the gas-phase reaction Ru(C2H5)Cp(CO)2 + C6H5OH → Ru(OC6H5)Cp(CO)2 + C2H6 (second reactant: a molecular model of a phenolic hydroxyl; surface modeled: an oxidised carbon mask, or a resist) was studied in ωB97X-D3(BJ), where its Ru-C distance (reacting bond in the first reactant) equals 2.13 Å, its Ru-C Mayer bond order (reacting bond in the first reactant) equals 0.91, its Hirshfeld charge on the Ru in the first reactant equals 0.33 e, its H-O distance (reacting bond in the second reactant) equals 0.96 Å and its H-O Mayer bond order (reacting bond in the second reactant) equals 0.96. the reactant complex of the gas-phase insertion Ru(CH3)Cp(CO)2 + SiCl2 → Ru(SiCl2CH3)Cp(CO)2 (singlet) was studied in ωB97X-D3(BJ), where its Ru-C distance (bond that the reaction breaks) equals 2.14 Å, its Ru-C Mayer bond order (bond that the reaction breaks) equals 0.94, its Ru-Si distance (bond that the reaction forms) equals 2.96 Å, its Ru-Si Mayer bond order (bond that the reaction forms) equals 0.30, its Si-C distance (bond that the reaction forms) equals 4.83 Å and its Si-C Mayer bond order (bond that the reaction forms) equals 0.00.